{"compound": "Sr2TiTaO6", "space_group": "Fm-3m", "system": "neutral Sr vacancy, 30-atom cell, from the pure elements", "method": "SevenNet-0 (machine-learned potential)", "defect formation energy [eV]": 2.37}
{"compound": "Al8 Pt7 Ru1", "space_group": "Pm-3m, No. 221", "method": "DFT-r2SCAN", "formation energy [eV atom⁻¹]": -0.99}